Simulation summary

orthorhombic TiRu3O8 (Immm, no. 71) / DFT (PBEsol) / formation enthalpy -1.63 eV per atom
Ta2Se (P4/nmm) / MACE-MPA-0 (machine-learned potential) / formation enthalpy -0.46 eV per atom